RPBE//r²SCAN+rVV10 predicts that the etch step (*O)3Si(OH) + HF(g) + HF(g) → (*O)3SiF + HF(g) + H2O(g) (HF replacing OH, with a second HF as the proton's relay) on amorphous SiO₂ surface with 1.4 free OH/nm² (initial d(Si-O) = 1.62, 1.63, 1.65, 1.66 Å at the reacting Si, 1.62 Å bond broken, cell area 1.45 nm²) (remark: not checked against measurements; one patch of a glass that a learned potential made; one site of one small amorphous model; the surface is metastable, as it has a lower form) has a co-adsorption energy of both molecules before reaction (negative if bound) of -0.66 eV, a reaction energy (from the separated reactants to the separated products) of -0.43 eV, a reaction energy (from the separated reactants to the adsorbed products, before desorption) of -0.49 eV and a desorption energy of both gaseous products of 0.06 eV.